Compound; Symmetry; Functional; Result
KScGeTe₃; P2₁/m; r2SCAN+rVV10; "EFG Vzz (K) -0.85 ×10²¹ V/m²; potassium electric field gradient (EFG) asymmetry parameter 0.60; unsigned quadrupole coupling constant (QCC) of K 1.24 MHz; highest nuclear quadrupole resonance frequency of potassium 0.658 MHz; EFG Vzz (Sc) -0.75 ×10²¹ V/m²; scandium electric field gradient (EFG) asymmetry parameter 0.58"
PbNb₃S₆; P6₃/mcm; DFT (r2SCAN); "EFG Vzz (Pb) -7.05 ×10²¹ V/m²; lead electric field gradient (EFG) asymmetry parameter 0.00; EFG Vzz (S) 2.22 ×10²¹ V/m²; sulfur electric field gradient (EFG) asymmetry parameter 0.88; unsigned quadrupole coupling constant (QCC) of S 3.73 MHz; highest nuclear quadrupole resonance frequency of sulfur 2.09 MHz"
La₄Bi₂TeSe; P2/m; r2SCAN+rVV10; "EFG Vzz (Te) -3.37 ×10²¹ V/m²; tellurium electric field gradient (EFG) asymmetry parameter 0.34; EFG Vzz (Se) -1.77 ×10²¹ V/m²; selenium electric field gradient (EFG) asymmetry parameter 0.54"
NiCu; Pmmn; DFT (r2SCAN); "EFG Vzz (Ni) -3.39 ×10²¹ V/m²; nickel electric field gradient (EFG) asymmetry parameter 0.20; unsigned quadrupole coupling constant (QCC) of Ni 13.3 MHz; highest nuclear quadrupole resonance frequency of nickel 6.67 MHz; EFG Vzz (Cu) -0.51 ×10²¹ V/m²; copper electric field gradient (EFG) asymmetry parameter 0.64"
Li₄TiF₇; Imm2; r2SCAN+U; "EFG Vzz (Ti) 9.37 ×10²¹ V/m²; titanium electric field gradient (EFG) asymmetry parameter 0.15; unsigned quadrupole coupling constant (QCC) of Ti 56.0 MHz; highest nuclear quadrupole resonance frequency of titanium 12.0 MHz"
CaPbAc₂O₆; P2₁/c; DFT (r2SCAN); "EFG Vzz (Ca) 0.56 ×10²¹ V/m²; calcium electric field gradient (EFG) asymmetry parameter 0.43; unsigned quadrupole coupling constant (QCC) of Ca 0.548 MHz; highest nuclear quadrupole resonance frequency of calcium 0.115 MHz; EFG Vzz (Pb) -5.22 ×10²¹ V/m²; lead electric field gradient (EFG) asymmetry parameter 0.92"
Hf4C2Bi; R-3m; DFT (r2SCAN); "EFG Vzz (C) 0.13 ×10²¹ V/m²; carbon electric field gradient (EFG) asymmetry parameter 0.00; EFG Vzz (Bi) -47.8 ×10²¹ V/m²; bismuth electric field gradient (EFG) asymmetry parameter 0.00; unsigned quadrupole coupling constant (QCC) of Bi 488 MHz; highest nuclear quadrupole resonance frequency of bismuth 81.3 MHz"
AgAlCr₄Te₈; F4̄3m; r2SCAN+rVV10; "EFG Vzz (Ag) 0.00 ×10²¹ V/m²; EFG Vzz (Al) 0.00 ×10²¹ V/m²; EFG Vzz (Cr) -1.03 ×10²¹ V/m²; chromium electric field gradient (EFG) asymmetry parameter 0.00; unsigned quadrupole coupling constant (QCC) of Cr 3.75 MHz; highest nuclear quadrupole resonance frequency of chromium 1.88 MHz"
CaZn3Sn4O12; Im-3; DFT (r2SCAN); "EFG Vzz (Ca) 0.00 ×10²¹ V/m²; EFG Vzz (Zn) 17.9 ×10²¹ V/m²; zinc electric field gradient (EFG) asymmetry parameter 0.09; unsigned quadrupole coupling constant (QCC) of Zn 52.8 MHz; highest nuclear quadrupole resonance frequency of zinc 15.8 MHz; EFG Vzz (Sn) -0.92 ×10²¹ V/m²"
Mn2GaC MAX phase; P63/mmc; DFT (r2SCAN); "EFG Vzz (Mn) -0.98 ×10²¹ V/m²; manganese electric field gradient (EFG) asymmetry parameter 0.00; unsigned quadrupole coupling constant (QCC) of Mn 7.83 MHz; highest nuclear quadrupole resonance frequency of manganese 2.35 MHz; EFG Vzz (Ga) -9.91 ×10²¹ V/m²; gallium electric field gradient (EFG) asymmetry parameter 0.00"
Pd₇AsP₂; I4/mmm; DFT (r2SCAN); "EFG Vzz (As) 6.15 ×10²¹ V/m²; arsenic electric field gradient (EFG) asymmetry parameter 0.00; unsigned quadrupole coupling constant (QCC) of As 46.2 MHz; highest nuclear quadrupole resonance frequency of arsenic 23.1 MHz; EFG Vzz (P) 0.08 ×10²¹ V/m²; phosphorus electric field gradient (EFG) asymmetry parameter 0.00"
C₂₆H₂₈Cl₂CuN₄O₈; P1̄; r2SCAN+rVV10; "EFG Vzz (Cu) -7.45 ×10²¹ V/m²; copper electric field gradient (EFG) asymmetry parameter 0.34; unsigned quadrupole coupling constant (QCC) of Cu 39.6 MHz; highest nuclear quadrupole resonance frequency of copper 20.2 MHz; EFG Vzz (Cl) 12.9 ×10²¹ V/m²; chlorine electric field gradient (EFG) asymmetry parameter 0.23"
Ta₄Nb₂W₅; P1̄; DFT (r2SCAN); "EFG Vzz (Nb) -2.77 ×10²¹ V/m²; niobium electric field gradient (EFG) asymmetry parameter 0.88; unsigned quadrupole coupling constant (QCC) of Nb 21.4 MHz; highest nuclear quadrupole resonance frequency of niobium 3.33 MHz"
LaScNi2Sn2; P-3m1; DFT (r2SCAN); "EFG Vzz (Sn) 10.2 ×10²¹ V/m²; tin electric field gradient (EFG) asymmetry parameter 0.00"
Hg₂CdTe₃; Cc; r2SCAN+rVV10; "EFG Vzz (Cd) -0.20 ×10²¹ V/m²; cadmium electric field gradient (EFG) asymmetry parameter 0.59"
ScMgAg; I4mm; DFT (r2SCAN); "EFG Vzz (Sc) -0.58 ×10²¹ V/m²; scandium electric field gradient (EFG) asymmetry parameter 0.00; unsigned quadrupole coupling constant (QCC) of Sc 3.08 MHz; highest nuclear quadrupole resonance frequency of scandium 0.660 MHz; EFG Vzz (Mg) -0.29 ×10²¹ V/m²; magnesium electric field gradient (EFG) asymmetry parameter 0.00"
Y3RhSi3; C2/m; DFT (r2SCAN); "EFG Vzz (Rh) 4.68 ×10²¹ V/m²; rhodium electric field gradient (EFG) asymmetry parameter 0.50"
Li2TmScSe4; P2/m; DFT (r2SCAN); "EFG Vzz (Sc) -0.21 ×10²¹ V/m²; scandium electric field gradient (EFG) asymmetry parameter 0.77; unsigned quadrupole coupling constant (QCC) of Sc 1.13 MHz; highest nuclear quadrupole resonance frequency of scandium 0.226 MHz"
SrFe₄Am₃O₁₂; Pm; r2SCAN+U; "EFG Vzz (Sr) 6.74 ×10²¹ V/m²; strontium electric field gradient (EFG) asymmetry parameter 0.28; unsigned quadrupole coupling constant (QCC) of Sr 49.7 MHz; highest nuclear quadrupole resonance frequency of strontium 8.23 MHz"
NaBiCrMoO₈; I4̄; DFT (r2SCAN); "EFG Vzz (Na) 0.00 ×10²¹ V/m²; EFG Vzz (Bi) -8.93 ×10²¹ V/m²; bismuth electric field gradient (EFG) asymmetry parameter 0.00; unsigned quadrupole coupling constant (QCC) of Bi 91.1 MHz; highest nuclear quadrupole resonance frequency of bismuth 15.2 MHz; EFG Vzz (Cr) 3.72 ×10²¹ V/m²"
NiSnS; P213; DFT (r2SCAN); "EFG Vzz (S) -0.53 ×10²¹ V/m²; sulfur electric field gradient (EFG) asymmetry parameter 0.00; unsigned quadrupole coupling constant (QCC) of S 0.892 MHz; highest nuclear quadrupole resonance frequency of sulfur 0.446 MHz"
KCu₂H₃; Cmcm; DFT (r2SCAN); "EFG Vzz (K) 0.99 ×10²¹ V/m²; potassium electric field gradient (EFG) asymmetry parameter 0.88; unsigned quadrupole coupling constant (QCC) of K 1.44 MHz; highest nuclear quadrupole resonance frequency of potassium 0.810 MHz; EFG Vzz (Cu) 7.41 ×10²¹ V/m²; copper electric field gradient (EFG) asymmetry parameter 1"
Y₂CoRuZn; Imm2; DFT (r2SCAN); "EFG Vzz (Y) 7.12 ×10²¹ V/m²; yttrium electric field gradient (EFG) asymmetry parameter 0.89; EFG Vzz (Co) -3.86 ×10²¹ V/m²; cobalt electric field gradient (EFG) asymmetry parameter 0.24; unsigned quadrupole coupling constant (QCC) of Co 39.2 MHz; highest nuclear quadrupole resonance frequency of cobalt 8.34 MHz"
Rb₆ScSe₄; P6₃mc; r2SCAN+rVV10; "EFG Vzz (Sc) -0.11 ×10²¹ V/m²; scandium electric field gradient (EFG) asymmetry parameter 0.00; unsigned quadrupole coupling constant (QCC) of Sc 0.593 MHz; highest nuclear quadrupole resonance frequency of scandium 0.127 MHz"